Simulation summary

the MgZr8 (001) surface [Cmcm, No. 63] was studied in DFT (r2SCAN), where its surface energy equals 1.59 J/m2.
Within DFT (r2SCAN), the (001) surface of Cs3Ca2I2Cl5 [I4/mmm] is found to have a surface energy of 0.06 J/m2.
The (001) surface of Ag2HgSnSeS3 [Cm] was studied in DFT (r2SCAN) (remark: may be polar), where its surface energy equals 0.82 J/m2.
Within DFT (r2SCAN), the (120) surface of Cu2CdSiSe3S [Pmn21] is found to have a surface energy of 0.24 J/m2.
Within DFT (r2SCAN), the GaAl2N3 (100) surface [Cmc21, No. 36] is found to have a surface energy of 2.25 J/m2.
Within DFT (r2SCAN), the Ta4Os (01-15) surface [R-3m, No. 166] is found to have a surface energy of 2.85 J/m2.
The (10-11) surface of ErTi2Fe9 [R-3m] was studied in DFT (r2SCAN), where its surface energy equals 2.38 J/m2.
the barium metatantalate (100) surface [Pbam, No. 55] was studied in DFT (r2SCAN), where its surface energy equals 0.88 J/m2.
Within DFT (r2SCAN), the Ti2HgN (10-11) surface [P63/mmc, No. 194] is found to have a surface energy of 1.80 J/m2.
the ZnIn2SnP4 (103) surface [I-42m, No. 121] was studied in DFT (r2SCAN), where its surface energy equals 0.85 J/m2.
Within DFT (r2SCAN), the bismuth scandate (0001) surface [R3c, No. 161] (remark: may be polar) is found to have a surface energy of 1.27 J/m2.
Within r²SCAN+rVV10, the (001) surface of In7GaSe20 [Cm] is found to have a surface energy of 0.25 J/m2.
Within r²SCAN+rVV10, the ordered GeSe0.5S0.5 (001) surface [Pmc21, No. 26] is found to have a surface energy of 0.26 J/m2.
the β-copper pyrovanadate (011) surface was studied in DFT (r2SCAN), where its surface energy equals 0.55 J/m2.
Within DFT (r2SCAN), the (102) surface of MnCuAl2 [P4/mmm] is found to have a surface energy of 1.36 J/m2.
the Ca2In (102) surface [Pnma, No. 62] was studied in DFT-PBEsol, where its surface energy equals 0.71 J/m2.